DFT results

Crystal  Symmetry  Case  Method  Result
MoWAsPBr2  P3m1  superlattice period 2 + 2  r2SCAN+D3(BJ)  density ρ 7.642 g cm⁻³; mean nearest-neighbour distance 2.529 Å; lattice parameter along the a axis 3.254 Å; cell length c 25.86 Å; average bond length from As to its 3 closest atoms 2.542 Å; average bond length from P to its 3 closest atoms 2.448 Å
ZrCeSr2N4  P2/c  superlattice period 2 + 2  DFT-PBEsol  theoretical energy gap 0.7 eV